When a neutral vacant tungsten site (3-fold site) in Al₂W₃Ti₃C₄ in P3̄m1 (cell size N_atoms = 48) is calculated with PBE, the density of states within about 0.4 eV of the Fermi level is 0.350 states/eV per atom.
When SnO2 in I4/m is calculated with PBE+D3, the computed smallest direct gap is 1.719 eV. When SnO2 (rutile, P42/mnm) is measured, the band gap is 3.7 eV (0 K).